DFT results

Ti2Pd2In, (100) film, about 11 Å thick (on the ordered crystal's own axes), with Ag for the outermost Pd
functional: r2SCAN meta-GGA
remark: doubtful: the cells may be in different spin or electronic states, so their differences needn't come from the stated change
density of states within about 0.2 eV of the Fermi energy: 0.732 states/eV per atom

Y2Rh5P2 in P4/mmm
functional: r2SCAN meta-GGA
a: 4.077 Å
c: 8.679 Å